DFT results

| Compound | System | Method | Remark | Vacuum work function [eV] |
|---|---|---|---|---|
| Pt3Te2 | 2D sheet, strained +2% along both in-plane axes | rSCAN | - | 4.25 |
| titanium(III) bromide (TiBr3) | 2D sheet, uniaxially strained by +1.5% along a shortest lattice vector, transverse dimensions unchanged | PBE | - | 4.85 |
| BiTaSe4 | 2D sheet, uniaxial ΔL/L_0 = +1% along the in-plane direction orthogonal to a shortest lattice vector | optB88-vdW | - | 5.73 |
| TaTeSe | 2D sheet, at the lattice parameters of MoTeSe | r2SCAN | - | 4.96 |
| TiMoTe4 | sheet | PBE | doubtful | 4.85 |
| WReS4 | 2D sheet, uniaxial Δa/a_0 = +2%, with a the shortest lattice vector | LDA | - | 4.49 |
| WReO6 | 2D sheet | PBE | doubtful | 6.53 |
| NbWS4 | sheet, +3.6% biaxial strain in its plane | MS2 | - | 6.12 |
| MoReS4 | 2D sheet | PBE | - | 4.48 |
| SnSeTe | 2D sheet | PBEsol | doubtful | 4.94 |
| SbVSe4 | sheet, +1.6% uniaxial strain in its plane, at right angles to a shortest lattice vector, other dimensions held | PBE | - | 5.35 |
| WVS4 | 2D sheet, strained +2.4% along both in-plane axes | PBEsol | - | 5.97 |
| niobium(IV) selenide (NbSe2) | 2D sheet, uniaxial ΔL/L_0 = +0.5% along the in-plane direction orthogonal to a shortest lattice vector | PBEsol | - | 5.60 |
| chromium ditelluride (CrTe2) | 2D sheet, uniaxial ΔL/L_0 = +4% along the in-plane direction orthogonal to a shortest lattice vector | PBEsol | - | 5.11 |
| TaSnTe4 | 2D sheet | LDA | - | 5.14 |
| RuFeCTe | 2D sheet | PBEsol | - | 4.21 |
| FeBr2 | sheet | LDA | - | 5.08 |
| Hf2ZrTaSe8 | sheet, +0.5% uniaxial strain in its plane, at right angles to a shortest lattice vector | PBEsol | - | 5.06 |
| TaWS2Se2 | sheet, +0.5% biaxial strain in its plane | PBEsol | doubtful | 5.76 |
| SbVN2Cl2 | sheet, -0.8% biaxial strain in its plane | LDA | - | 5.90 |
| niobium(IV) telluride (NbTe2) | 2D sheet | AM05 | - | 5.03 |
| MnPS3 | sheet | WC | not the ground state | 5.10 |
| tantalum(IV) selenide (TaSe2) | 2D sheet | optB88-vdW | - | 4.99 |
| carbon (C) | 2D sheet, uniaxial Δa/a_0 = +3%, with a the shortest lattice vector | r2SCAN | doubtful | 4.38 |
| HfVS4 | sheet, +1.6% uniaxial strain in its plane, at right angles to a shortest lattice vector | LDA | - | 5.96 |
| cadmium monoxide (CdO) | 2D sheet, strained +1.2% along both in-plane axes | LDA | - | 4.64 |
| LiS4Br | sheet | revPBE | - | 5.03 |
| NbZrS2Te2 | 2D sheet, strained -2.4% along both in-plane axes | r2SCAN | - | 4.80 |
| LuLaTe6 | 2D sheet, strained +2.4% along both in-plane axes | PBEsol | - | 5.11 |
| GeBi2Te4 | 2D sheet, strained +6% along both in-plane axes | LDA | doubtful | 5.79 |
| VO2 | sheet | PBE | - | 6.85 |
| GeSb2Se4 | 2D sheet, uniaxial ΔL/L_0 = +2% along the in-plane direction orthogonal to a shortest lattice vector | PBE | doubtful | 4.88 |